DFT results

CH4 adsorbate on the (101) surface of α-cristobalite SiO2 with a single silanol coverage of 4.9 per nm², molecularly adsorbed at 0.61 per nm² | r2SCAN+rVV10 | minimum non-bonding separation of adsorbate C from surface H 2.61 angstrom | largest-magnitude change in C-H bond length on adsorption (signed) 0.002 angstrom